Calculated properties

When a Si atom (bonded to 1 O at 1.68 Å and 3 Si at 2.33 to 2.40 Å; 2.0 Å into the Si from the interface) in a stack of SiO2 on Si(001) under 1.5% biaxial tension is calculated with PBEsol ΔSCF on HSE06 geometries (remark: atoms' shifts narrowly missed their lab check; one small model of the interface; the frozen core made Si's shifts 12% too large in test molecules), the core-level Si 2p binding-energy shift (relative to the mean line inside the Si) is 0.64 eV, the initial-state part of the Si 2p shift (relative to the mean line inside the Si) is 0.33 eV and the final-state (screening) part of the Si 2p shift (relative to the mean line inside the Si) is 0.31 eV.